DFT results

wurtzite ZnO with Y on 12.5% of the cation sites and compensating vacancies on 6.25% of the cation sites (stress-free, one quasi-random Zn39Y6O48 cell) was studied in r2SCAN+rVV10 (remark: not checked against measurements), where its κ_⊥ (static, perpendicular to c, fixed strain) equals 11.27 and its static relative permittivity ε_r along c at constant strain equals 10.82. the elementary step Cu(CH3CH(CH3)NC(CH2)NCH(CH3)CH3)* -> Cu* + CH3CH(CH3)NC(CH2)NCH(CH3)CH3* over Al/Cu-terminated η2-CuAl(001), axis setting b < c < a was studied in optB88-vdW//rev-vdW-DF2 (remark: this method puts whole depositions too far uphill), where its Δ_rE for separately adsorbed species equals -0.02 eV. Within ωB97M-V/SMD//B3LYP-D4 with 12 explicit outer waters, [Ge(H2PO4)(OH)(H2O)]⁰(aq) (trigonal pyramidal, singlet, ligand bound by 1 phosphoryl O, protonated at phosphoryl O ×2; ligand, in any protonation state: phosphate) is found to have a Σq_IAO(outer H2O) of 0.15 e. O_i near the a-HfO2/a-Al2O3 interface (located 3.1 Å from interface 1 within a-HfO2, at q = +2 bonded to 2 Hf + 1 O, at q = -2 bonded to 3 Hf, E_F at the amorphous HfO2 VBM, vs molecular O2) was studied in HISS (remark: one site in one model; not converged with the cell's size; not checked against measurements), where its formation energy for a defect charge of +2 equals -1.76 eV.